First-principles data

Crystal & Space group & Case & Method & Calculated band gap E$_g$ [eV] & measured \\
\hline
TaMoSe3Te & P3m1 & -1.5% uniaxial strain along [1-100], other dimensions held & rev-vdW-DF2 & 0.00 & - \\
monoclinic Al$_6$AsP$_2$Sb$_3$ & #8 & uniaxial [001] strain of -0.8% & PBE+D3(BJ) & 0.36 & - \\
monoclinic Bi$_5$Sb$_3$S$_{12}$ & #6 & lattice fixed to that of Bi$_5$Sb$_3$Se$_{12}$ & PBE0@PBE & 2.56 & - \\
orthorhombic ordered Ge$_{0.25}$Si$_{0.75}$O$_2$ & #71 & +1.5% isotropic strain within the (001) plane & GW (G0W0@PBE) & 6.13 & - \\
cubic LiF & #225 & - & HSE06@PBE & 11.04 & band gap 14.0 eV \\
cubic Na$_3$AsS$_4$ & #215 & - & WC & 2.82 & - \\
rhombohedral ordered LiTa$_{0.5}$Nb$_{0.5}$O$_3$ & #146 & - & HSE06@PBE & 5.46 & - \\
rhombohedral Nb$_2$Zr$_2$HfN$_5$ & #160 & pressure: 16 GPa & GGA-PBE & 0.00 & - \\